DFT results

At the HSE06 level, a near-interface V_As in a pseudomorphic In0.5Ga0.5As/InP(001) heterostructure (9.6 Å from interface 2 on the In0.5Ga0.5As side, at a site with 2 Ga and 2 In nearest neighbours) (remark: one site in one model; one charge is only metastable; this method missed its lab check) shows a (+2/+1) charge transition level above the VBM of InP of -0.09 eV, a conduction band minimum of InP minus the (+2/+1) charge transition level of 1.41 eV, a (+1/0) charge transition level above the VBM of In0.5Ga0.5As of 0.78 eV, a conduction band minimum of In0.5Ga0.5As minus the (+1/0) charge transition level of -0.27 eV, a (+1/0) charge transition level above the VBM of InP of 1.24 eV and a conduction band minimum of InP minus the (+1/0) charge transition level of 0.08 eV.

According to r2SCAN, an In dangling bond (backed by two P and one O) with Si in place of the In near the interface of HfO2 on In-terminated InP(001) (bottom cation-terminated (001) InP/HfO2 interface #2, site 1.0 Å into InP) (remark: one site in one model; one charge is only metastable; the same calculation in HSE06 missed its lab check) has a (+2/0) charge transition level above the VBM of InP of 1.35 eV.

At the r2SCAN level, P substituting for In near the interface of Al2O3 with In-terminated InP(001) (depth 0.9 Å into InP from interface 1 (top cation-terminated InP(001)/Al2O3 interface), bonded to 2 O and 2 P) (remark: one site in one model; one charge is only metastable; a charge may be bound only by the small cell; the same calculation in HSE06 missed its lab check) shows a (+2/+1) charge transition level above the VBM of InP of 1.13 eV.